At the r2SCAN+rVV10 level, a hexagonal carbon (0001)/tungsten carbide (11-20) stack shows a work of separation of 0.584 J/m2, a minimum distance across the interface d_min of 2.56 angstrom and a work function difference (C minus WC) of -0.422 eV.
At the r2SCAN+rVV10 level, a zinc metavanadate (001)/scandium tantalate (010) stack shows a work of separation of 0.943 J/m2, a minimum distance across the interface d_min of 2.03 angstrom and an interface dipole of 0.683 eV.
According to r2SCAN+rVV10, a rhodium (100)/tetrapalladium sulfide (100) stack has a work of separation of 4.06 J/m2, a minimum distance across the interface d_min of 2.61 angstrom and a work function difference (Rh minus Pd4S) of 0.302 eV.
According to r2SCAN+rVV10, a hexagonal lanthanum (0001)/hafnium silicate (100) stack, coincidence cell 2 (remark: this method failed a lab check: work of separation) has a work of separation of 1.68 J/m2.